Calculated properties

According to AM05, O9Pb3Sn2Ti (Pm) ((001) plane strained biaxially by +1.6%) has a harmonic average of the effective mass of holes over crystal directions of 0.807 mₑ.
According to GGA-PBE, Al2InO6Y (R32) ((0001) plane strained biaxially by -2%) has a relative change in the (0001) interplanar spacing of 1.107 %.
At the PBE+U level, CrNaO7P2 (P2_1) shows a unit-cell parameter a of 4.872 Å, a lattice parameter b of 8.150 Å, a c-axis lattice parameter of 7.142 Å and a cell angle beta (conventional cell) of 106.8 °.
At the DFT-LDA level, O8TiZr3 (I4/mmm) (under an applied pressure of 2 GPa) shows a calculated band gap of 1.7 eV.